Computed values

Fe2CoPt5 in P4/mmm by DFT-PBE (remark: doubtful: it includes the strain energy of another functional's geometry) -> E_f -0.16 eV atom⁻¹
NbTaHf₂C₄ in C2/m, monoclinic, strained +1.12% in shear between [010] and [100] by DFT-r2SCAN -> near-Fermi-level density of states (DOS, window half-width ≈ 0.4 eV) 0.277 states/eV per atom, energy relative to the unstrained structure 1.015 meV/atom, shearing stress 2.489 GPa